Calculated properties

Compound; Space group; Functional; Remark; ΔEf [eV/atom]
BiFeO3; P4mm; PBEsol; not the ground state; -1.23
LaLuAl2O6; P-3m1; SevenNet-l3i5 (machine-learned potential); -; -3.18
BaSrSnTiO6; Pmmm, no. 47; r2SCAN; doubtful: it includes the strain energy of another functional's geometry; -2.96
ordered ZnSe0.75Te0.25; Pmm2, no. 25; PET-MAD-S 1.6 (machine-learned potential); -; -0.79
Li2ZrSeO6; R3; TPSS; doubtful: it includes the strain energy of another functional's geometry; -1.88
InGa3Al2N6; Cm, no. 8; MACE-MPA-0 (machine-learned potential); -; -0.72
Ga3BAs3Sb; Cm, no. 8; PBE+D3(BJ); -; -0.01
Sr2ZrCAs4; C2/m, no. 12; PBE; -; -0.10